First-principles data

* CaCu2P2(101) surface (I4/mmm), P termination above Cu: r²SCAN surface energy per unit area 0.73 J m⁻²
* Ir4Ge3Si(101) surface (Pm), Ge termination above Si: r²SCAN workfunction 5.06 eV